Calculated properties

crystal	symmetry	case	functional	heat-capacity-weighted mean anharmonic linewidth relative to frequency (%)
eveite Mn2(AsO4)(OH)	-	300 K	r²SCAN+U	3.2
La2O2(O2)	C2/m	300 K	DFT-r2SCAN	2.3
K2Be(C2O4)2	Pnma	300 K	DFT-r2SCAN	3.6
botallackite (Cu2(OH)3Cl)	-	300 K	r²SCAN+rVV10	2.2
scheelite-type KReO4	-	300 K	DFT-r2SCAN	3.6
Ag6GeO4(SO4)	I4_1/amd	300 K	DFT-r2SCAN	4.4
K3Tm(PO4)2	P21/m	at 300 K	DFT-r2SCAN	2.8
t-CPPD (Ca2P2O7·2H2O)	-	300 K	DFT-r2SCAN	3.0
Rb2LiLa(BO3)2	P21/c	at 300 K	DFT-r2SCAN	3.4
Ca5Si2O8(SO4)	Pnma	at 300 K	DFT-r2SCAN	3.1
NiMnP2O7	C2	300 K	r²SCAN+U	5.4
AgBS2	R3c	300 K	DFT-r2SCAN	4.6
Lu(OH)2Cl	Pnma	300 K	r²SCAN+rVV10	1.7
Mn2Fe(PO4)3	C2/c	300 K	r²SCAN+U	4.3
La(H2PO2)3	P-1	300 K	DFT-r2SCAN	2.8
Na2Mg2FeH8	Pbam	at 300 K	DFT-r2SCAN	3.3